Simulation summary

compound  space group  method  remark  result
NbAuAl  P6$_3$/mmc, no. 194  OFR2  -  calculated band gap 0.00 eV
RhNi$_3$Zn$_4$  P4/mmm, no. 123  DFT-r2SCAN  without LO-TO splitting  highest zone-center phonon 275 cm⁻¹